NbZn5 (Cmmm); r²SCAN; magnetic moment per atom: 0.00 Bohr magnetons per atom
SrCu (Pm-3m); r2SCAN+rVV10; magnetic moment per atom: 0.00 Bohr magnetons per atom